Calculated properties

SnO [Pmn21], (010)-plane biaxial strain: -2.4% by SCAN → calculated VBM–CBM gap 1.67 eV; vs observed: unstrained SnO (P4/nmm): band gap 0.7 eV